DFT results

CoNi3PbGe (P3m1)
functional: DFT-PBEsol
magnetic moment: 0.1 μB/atom

Tl2MnFCl3 (Immm)
functional: r2SCAN+rVV10
remark: not the ground state; doubtful: it includes the strain energy of another functional's geometry
formation energy: -1.7 eV/atom

Al4N2PAs (Pmm2)
functional: HSE06+D3(BJ)
computed band gap: 0.5 eV

beta-B2O3 (Cmc21)
functional: DFT-HSE06
computed smallest direct gap: 10.89 eV